{"compound": "chlorine at the site of an oxygen dangling bond backed by one Si near the a-SiO2/ML MoS2 interface", "system": "within non-crystalline SiO2, 1.5 Å from interface no. 1", "method": "HSE06+D3(BJ)", "remark": "one site in one model; not checked against measurements", "passivation reaction energy (negative if exothermic) exchanging atoms with Cl2 molecules and O2 molecules (Fermi level at mid-gap of monolayer MoS2) [eV]": -0.31}